Calculated properties

When a pair made of the N vacancy and a Fe substitutional on Ga (VN–FeGa) in wurtzite GaN (space group P6_3mc) (charge +1, spin 5/2, about Cs symmetry, nucleus: Ga with 3 N at 1.92 Å, 3.23 Å from the atom with the most spin) is calculated with DD-PBE0 on HSE06 geometries, the nuclear quadrupole coupling constant (NQCC) of gallium-69 is 58.3 MHz and the spin-up minus spin-down electron count in the atom's Voronoi cell is 0.035 electrons.
When a pair made of a Si substitutional on Ga and a Li substitutional on Zn (SiGa–LiZn) in ZnGaInO4 (space group P2/m) (Ga and Zn ordered in rows, charge +1, spin 1/2, about C1 symmetry, nucleus: Ga with 5 O at 1.87 to 2.08 Å, 1.92 Å from the atom with the most spin) is calculated with r2SCAN on HSE06 geometries, the nuclear quadrupole coupling constant (NQCC) of gallium-69 is 11.0 MHz and the spin-up minus spin-down electron count in the atom's Voronoi cell is -0.011 electrons.
We ran r2SCAN on HSE06 geometries on interstitial O (O_i) in monoclinic Ga2O3 (charge -1, spin 1/2, about Ci symmetry, nucleus: Ga with 6 O at 1.87 to 2.11 Å, 3.43 Å from the atom with the most spin, mean of 2 alike) (remark: this charge is never the stable one) and found that its nuclear quadrupole coupling constant (NQCC) of gallium-69 is -20.2 MHz and its spin-up minus spin-down electron count in the atom's Voronoi cell is -0.001 electrons.